Task: estimate the r²SCAN result for RuAl (CsCl prototype), Σ5 (210)[001] symmetric tilt grain boundary, interstitial C (solute concentration at the boundary of 1 atom/1.19 nm²) (remark: not checked against measurements; the host has moments that may be an artifact).
Answer: free-surface minus interface segregation energy per solute atom (Rice-Wang, negative = embrittling), with the most stable site on either fracture surface -0.59 eV, solute-induced change in work of separation, with the solute at its most stable site on either fracture surface -0.08 J/m² and energy to transfer the solute from an interstitial site in bulk RuAl to its most stable site on either fracture surface -1.20 eV

Q: What does PBEsol on HSE06 geometries give for the complex formed by a substitutional N atom and a substitutional Pt atom (NSi–PtSi) in c-elemental silicon (charge 0, spin 1/2, about C1 symmetry, nucleus: Si with 3 Si at 2.35 to 2.36 Å and 1 Pt at 2.37 Å, 2.37 Å from the atom with the most spin) (remark: this charge is never the stable one)?
A: The net unpaired spin inside the atomic Voronoi polyhedron is 0.139 electrons.

Q: What does TASK on r²SCAN geometries give for 4H-SiC (P63mc) with As on 2.78% of the C sites (1.3×10²¹ cm⁻³) (periodic array of neutral dopants, site beside 4 Si (hexagonal), at the undoped r2SCAN lattice, site symmetry 3m, no spin-orbit coupling) (remark: the same calculation in HSE06 missed its lab check; another form is close in energy, and other methods may prefer it)?
A: The theoretical Eg(doped) − Eg(undoped), taken between host-like band edges is -0.270 eV.

Task: estimate the r²SCAN+rVV10 result for wurtzite GaN alloyed with Mg and Si at 16.7% and 16.7% of the cation sites, respectively (unstressed single-domain crystal, disorder represented by a single Ga32Mg8Si8N48 quasirandom cell) (remark: not checked against measurements).
Answer: e33 0.92 C m⁻², e31 -0.45 C m⁻², e15 -0.31 C m⁻² and piezoelectric stress constant e31,f of a clamped thin film -0.70 C m⁻²

Task: estimate the GGA-PBEsol result for a H-on-P substitution (HP) in zinc-blende indium(III) phosphide in F-43m, #216 (neutral charge state, relaxed off-site H, interstitial-vacancy-like configuration).
Answer: d(H–In) for the 2 closest In neighboring H or its starting site 2.02 angstrom, H–In bond-stretching force constant k (2 closest In among the neighbours of H and of its original site) 1.1 eV/Å², H–In distance (3rd to 4th nearest In among the neighbors of H and of its initial site) 3.26 angstrom and longitudinal spring constant between hydrogen and its 3rd through 4th nearest indium atoms among the neighbors of its relaxed and initial positions 0.1 eV/Å²

Task: estimate the rev-vdW-DF2//r²SCAN+rVV10 result for B2H6 adsorbed on amorphous HfO2 with 6.7 OH/nm² (supercell area of 1.19 nm²) (remark: not checked against measurements; one patch of a glass that a learned potential made).
Answer: adsorption energy of the intact molecule, negative when bound -0.48 eV

Task: estimate the DD-PBE0 on HSE06 geometries result for the complex formed by an As-on-Si substitution and a P-on-Si substitution (AsSi–PSi) in α-quartz silicon dioxide (charge -1, spin 1/2, about C1 symmetry, nucleus: P with 4 O at 1.45 to 1.57 Å, part of the defect, 3.87 Å from the atom with the most spin) (remark: this charge is never the stable one).
Answer: net unpaired spin inside the atomic Voronoi polyhedron 0.004 electrons

Task: estimate the HSE06 on r²SCAN geometries result for an O atom (bonded to 4 In; 3.51 Å from the defect) at interstitial H (charge -1; as a hydroxyl; nearest metals Ga at 2.3 Å, Zn at 2.4 Å, Zn at 2.7 Å, Ga at 2.8 Å and In at 2.9 Å) in amorphous InGaZnO4 of low density (5.53 g/cm³) (remark: such values missed their lab check; a learned potential made the glass; metals trap two of the electrons, and in HSE06 such forms are almost never as stable as charge +1).
Answer: ¹⁷O quadrupole coupling constant (C_Q) 2.07 MHz

Q: What does scalar-relativistic MP2 give for an isolated pair of neutral F and Hg atoms (lowest electronic state found, relative to the separate atoms) (remark: not checked against measurements)?
A: The V(r = 2 Å) is -1.389 eV.

Task: estimate the HISS result for a Cu-on-In substitution (CuIn) in bixbyite indium sesquioxide (In site in a shell of 6 O, mean radius 2.18 Å, charge states 0 and -1 with net moments of 2 μB and 1 μB respectively, the -1 state being metastable) (remark: the host also self-traps holes; such barriers missed their lab check, and real ones can be far lower).
Answer: Eb,p (classical, CC diagram, q = -1 before capture) 0.19 eV and Marcus barrier height for hole trapping at the defect with charge -1 0.12 eV

Task: estimate the r²SCAN-D4//ωB97X-D3(BJ) result for the gas-phase dissociative electron attachment e⁻ + RuCpH(CO)2 → RuH(CO)2⁻ + Cp (remark: not checked against measurements).
Answer: thermodynamic threshold energy at 0 K 2.65 eV

Q: What does transition-state theory on r²SCAN+rVV10 give for the reaction Si-C + HF → Si-F + H-C of one molecule with one Si-C bond in Si28B24N54C8H10 model of amorphous SiBCN with 8 at.% hydrogen (attack on Si bonded to 3 N and 1 C, at one 1.82 Å bond chosen for a low-energy TS, the leaving C linked to 1 B and 2 Si with angles of 106° and 133° to that bond) (remark: not checked against measurements; the glass is a bond-switching model; other bonds change too; this glass's gap and easiest reactions may be those of defects; may be several orders of magnitude too high; the attacked bond doesn't fully break; no tunnelling or back reaction)?
A: The common logarithm of the rate constant in s⁻¹ at T = 25 °C, given a molecule neighboring the bond is 9.9.